Computed values

strontium-doped HfO2 in the polar Pca2_1 phase, Sr on 3.12% of cation sites with compensating V_O on 1.56% of O sites, ε_biax = +3%, (001) film, one Hf31SrO63 SQS, monodomain, axes: 1 long, 3 along P (P = 0 in fluorite) by r²SCAN+rVV10 → frozen-ion piezoelectric stress coefficient e33 0.49 C/m2, internal-strain term of e33 -3.27 C/m2, clamped-ion elastic constant C33 413 GPa
amorphous SiO2 with 4.1 OH per nm², band of the O-H stretch of hydrogen-bonded OH bonded to Si (the highest in wavenumber of 3 such; one mode per cell) at the reacting site after the step O-H* + SiMe3(NMe2) → O-SiMe2(NMe2)* + CH4, 1.5 nm² cell by rev-vdW-DF2 (remark: such values missed their lab check in r2SCAN+rVV10; one small patch, and a learned potential made the glass; the product may have lower forms) → harmonic wavenumber 3255 cm-1
amorphous InGaZnO4 quenched at 270 K/ps, O atom (bonded to 2 In, 1 Ga and 1 Zn at 1.90 to 2.23 Å), pristine structure from quench run 1 by r²SCAN with semicore states (remark: such values missed their lab check; a learned potential made the glass) → C_Q(¹⁷O) 2.22 MHz
Ru (0001), bare, HfCl4 adsorbed on a full inhibitor layer of pentanenitrile (bound by BuCN → C5H8N* + ½ H2; 2.5 per nm²), less one molecule per cell,, in-plane cell area 1.57 nm², pressure of the gas 10 Pa by transition-state theory on optB88-vdW//r²SCAN+rVV10 (remark: not checked against measurements; with estimated vibrations) → common logarithm of the fraction of sites occupied by the intact molecule at equilibrium at 250 °C, disregarding reactions 0.0
the reaction Cu(CH3N(CH3)CH2CH(CH2)O)(dmap)* → Cu(dmap)* + CH3N(CH3)CH2CH(CH2)O* on Al-terminated θ-CuAl2(001), dmap: 1-dimethylamino-2-propoxide by optB88-vdW//rev-vdW-DF2 (remark: this method puts whole depositions too far uphill; a bond is so stretched that an adsorbate may be little more than its pieces; the surface itself rearranges) → reaction energy E_rxn, non-interacting separate adsorbates -1.32 eV
amorphous Si28B24N54C8H10 cell representing SiBCN with 8 at.% H, reaction Si-N + HF → Si-F + H-N of one molecule with one Si-N bond, for a single 1.86 Å bond selected for its low transition-state energy, attacked Si coordinated by 3 N and 1 C, leaving N by 3 Si at 107° and 119° to that bond by transition-state theory on r²SCAN+rVV10 (remark: not checked against measurements; the glass is a bond-switching model; the attacked bond doesn't fully break; no tunnelling or back reaction) → log10(A/s⁻¹) at 25 °C (ZPE term included in A) 13.0, log10(A/s⁻¹) at 400 °C (ZPE term included in A) 12.5, log10(A/s⁻¹) at 900 °C (ZPE term included in A) 12.4
reactant complex of the gas-phase reaction HfCpCl3 + Si(OCH3)(OSiH3)3 → Hf(CH3O)Cl3 + Si(OSiH3)3(cyclo[CHCHCHCHCH]), singlet; second reactant: a molecular model of a methoxy group; surface modeled: silica by PW6B95-D3(BJ)//ωB97X-D3(BJ) (remark: not checked against measurements) → enthalpy relative to the separated reactants at 298 K -40.1 kJ/mol
2×1-reconstructed clean Si(001) surface at +3.0% biaxial in-plane strain, reaction Si2H6(g) → SiH3* + SiH3* (dissociative adsorption; the two halves go to facing atoms of two dimer rows) at whichever two nearby dimer atoms give the lowest path (bare Si and bare Si), slab model with a 2.51 nm² lateral cell by RPBE//r²SCAN+rVV10 (remark: r2SCAN+rVV10 missed its lab check on barriers; a bare dimer is flat rather than buckled in some state; a barrierless path may exist; a spin crossing wasn't calculated; on this stretched face a flat dimer may be lower) → barrier height referenced to the adsorbed state 0.68 eV, energy of the transition state above the separated reactants 0.81 eV, Ea,rev 2.38 eV, maximum uphill energy along the reaction pathway, from any state to any later one 0.81 eV
Cl on the Si site at the (103)[010] symmetric tilt grain boundary in C11b WSi2, 1.00 nm² per solute atom by RPBE (remark: not checked against measurements) → segregation energy at the most stable site, relative to a substitutional site in bulk WSi2 (negative = favorable segregation) -1.40 eV
Rh [Fm-3m], I trapped at a vacancy by r²SCAN+rVV10 on rescaled r²SCAN geometries (remark: not checked against measurements; the small cell strains the interstitial, raising its energy) → log₁₀ cv for 50% I trapping at 100 °C (cv in vacancies per host atom) -111.0, log₁₀ cv for 50% I trapping at 400 °C (cv in vacancies per host atom) -61.4, log₁₀ cv for 50% I trapping at 800 °C (cv in vacancies per host atom) -38.4
the gas-phase ion-pair formation e⁻ + SiH2(SH) → SiH(SH)⁺ + H⁻ + e⁻ by CCSD(T)//ωB97X-D3(BJ) (remark: not checked against measurements) → thermochemical threshold at 0 K 10.38 eV
adatom-bearing Mo(110), reaction Mo* + Hhfac(g) → Mo(hfac)(g) + 0.5 H2(g) at the added Mo atom (originally bonded to 4 Mo), periodic surface cell, 1.75 nm² in area by RPBE//r²SCAN+rVV10 (remark: not checked against measurements) → overall reaction energy per atom removed 3.03 eV
W (110), bare, reaction [C2H5O]* + Hf(OtBu)4 → OtBu* + [C2H5O]Hf(OtBu)3 (Hf(OtBu)4 = tetrakis(tert-butoxo)hafnium) at a full inhibitor layer of ethanol (bound by EtOH → C2H5O* + ½ H2; 6.7 per nm²), less one molecule per cell,, in-plane cell area 1.48 nm², pressure of the gas 10 Pa by transition-state theory on r²SCAN+rVV10 (remark: not checked against measurements; from a constrained structure, not a true saddle; the reference layer relaxed to a lower form; with estimated vibrations) → lg(A/s⁻¹) for the forward reaction of the adsorbed reactant, T = 250 °C 9.7, log10 of the rate constant from the adsorbed state in s⁻¹ at 250 °C -35.9
hydroxylated monoclinic ZrO2(-111), with 4.5 bridging OH per nm², bis(2,4-dimethylpentadienyl)ruthenium adsorbed, 1.33 nm² cell, gas at 10 Pa by transition-state theory on r²SCAN+rVV10 (remark: not checked against measurements) → common logarithm of the fraction of sites occupied by the intact molecule at equilibrium at 250 °C, disregarding reactions -3.9
the gas-phase dissociative ionization e⁻ + SnClI2 → SnI2 + Cl⁺ + 2 e⁻ by r²SCAN-D4//ωB97X-D3(BJ) (remark: not checked against measurements) → thermochemical threshold at 0 K 15.29 eV
wurtzite AlN with 8.33% Mg and 8.33% Hf on the cation sublattice, (0001) epitaxial film, +1% biaxial strain, alloy modeled by one Al40Mg4Hf4N48 SQS by r2SCAN (remark: not checked against measurements) → a-axis lattice constant 3.207 Å, lattice parameter c 4.969 Å